Calculated properties

* gaseous TeF2, name: tellurium difluoride: G0W0@ωB97X-D3(BJ)//ωB97X-D3(BJ) (remark: not checked against measurements) negative of the energy of occupied level 8 relative to vacuum, counted from the highest, degenerate levels grouped 36.6 eV
* gaseous TeMeCl, name: chloro(methyl)tellurium: G0W0@ωB97X-D3(BJ)//ωB97X-D3(BJ) (remark: not checked against measurements) negative of the energy of occupied level 8 relative to vacuum, counted from the highest, degenerate levels grouped 23.3 eV, negative of the energy of occupied level 9 relative to vacuum, counted from the highest, degenerate levels grouped 25.1 eV
* gaseous ZnMe(SiCl3), name: methyl(trichlorosilyl)zinc: G0W0@ωB97X-D3(BJ)//ωB97X-D3(BJ) (remark: not checked against measurements) negative of the energy of occupied level 8 relative to vacuum, counted from the highest, degenerate levels grouped 14.4 eV, negative of the energy of occupied level 9 relative to vacuum, counted from the highest, degenerate levels grouped 17.0 eV, negative of the energy of occupied level 10 relative to vacuum, counted from the highest, degenerate levels grouped 17.5 eV, negative of the energy of occupied level 11 relative to vacuum, counted from the highest, degenerate levels grouped 17.8 eV, negative of the energy of occupied level 12 relative to vacuum, counted from the highest, degenerate levels grouped 22.2 eV, negative of the energy of occupied level 13 relative to vacuum, counted from the highest, degenerate levels grouped 25.1 eV
* gaseous SbBr3, name: antimony tribromide: G0W0@ωB97X-D3(BJ)//ωB97X-D3(BJ) (remark: not checked against measurements) negative of the energy of occupied level 8 relative to vacuum, counted from the highest, degenerate levels grouped 25.0 eV
* gaseous TeO2Br2, name: dibromodioxotellurium: G0W0@ωB97X-D3(BJ)//ωB97X-D3(BJ) (remark: not checked against measurements) negative of the energy of occupied level 8 relative to vacuum, counted from the highest, degenerate levels grouped 14.4 eV, negative of the energy of occupied level 9 relative to vacuum, counted from the highest, degenerate levels grouped 15.0 eV, negative of the energy of occupied level 10 relative to vacuum, counted from the highest, degenerate levels grouped 15.5 eV, negative of the energy of occupied level 11 relative to vacuum, counted from the highest, degenerate levels grouped 19.9 eV, negative of the energy of occupied level 12 relative to vacuum, counted from the highest, degenerate levels grouped 25.6 eV, negative of the energy of occupied level 13 relative to vacuum, counted from the highest, degenerate levels grouped 26.1 eV
* gaseous SnMe3(SiH3), name: trimethyl(silyl)tin: G0W0@ωB97X-D3(BJ)//ωB97X-D3(BJ) (remark: not checked against measurements) negative of the energy of occupied level 8 relative to vacuum, counted from the highest, degenerate levels grouped 21.9 eV, negative of the energy of occupied level 9 relative to vacuum, counted from the highest, degenerate levels grouped 22.4 eV